Calculated properties

Formula	Symmetry	Functional	Main component Vzz of the EFG tensor at K [×10²¹ V/m²]	Asymmetry parameter of the electric field gradient at K	Modulus of the potassium nuclear quadrupole coupling e²Qq/h [MHz]	Maximum potassium nuclear quadrupole resonance (NQR) frequency [MHz]	Main component Vzz of the EFG tensor at Tl [×10²¹ V/m²]	Asymmetry parameter of the electric field gradient at Tl
KTlMoCl₆	P3̄1c	r2SCAN+U+rVV10	1.16	0.00	1.70	0.849	4.77	0.00